First-principles data

BiSb5Te9, sheet, -2% uniaxial strain in its plane, at right angles to a shortest lattice vector
functional: HSE06@PBE
electron affinity: 4.1 eV

Ti4Ge3C (Pm)
functional: PET-OMAD-S (machine-learned potential)
remark: without LO-TO splitting
highest-frequency Γ mode without LO–TO splitting: 578 1/cm